First-principles data

AMSET without the carriers' screening of phonons (r2SCAN's bands fitted to HSE06's, with spin-orbit coupling) gives K3P (space group #194) a share of polar phonons in the pure crystal's scattering of electrons at 600 K of 99 %, a ratio of the best axis's peak power factor with electrons at 600 K by AMSET to the worst axis's at that doping of 1.4, a peak power factor with electrons at 600 K by AMSET along the best axis of 3.1 μW/(cm K²), a conductivity with 10¹⁹ electrons per cm³ at 600 K by AMSET of 53 S/cm and a mobility with 10¹⁹ electrons per cm³ at 600 K by AMSET of 33 cm²/(V s). HSE06 gives HgZn2Se3 (space group #44) a calculated band gap of 1.36 eV.